Computed values

Task: estimate the DFT-r2SCAN result for the (0001) facet of Zr4SiC3 (space group P63/mmc) (outermost layer Zr, subsurface C).
Answer: work function 4.58 eV

Q: What does DFT-r2SCAN give for the (100) facet of clinoenstatite (magnesium metasilicate) (space group P21/c) (outermost layer a half layer of Mg, subsurface O, from the bulk band edges)?
A: The ionization potential is 5.87 eV.

Task: estimate the r²SCAN+rVV10 with HSE06 band edges result for a sodium substitutional on molybdenum (Na_Mo) in molybdenite (molybdenum(IV) sulfide) (space group P63/mmc) (remark: further charges may be stable).
Answer: zero phonon line (hole capture at charge -2) 0.93 eV, relaxation energy (hole capture at charge -2) 0.05 eV, emission peak if radiative (hole capture at charge -2) 0.88 eV and emission width at 300 K (hole capture at charge -2) 0.12 eV

Task: estimate the r²SCAN with HSE06 band edges result for a titanium substitutional on silicon (Ti_Si) in β-silicon nitride (space group P63/m) (in the growth limit that most favours this defect).
Answer: formation energy with Fermi level in mid gap 1.47 eV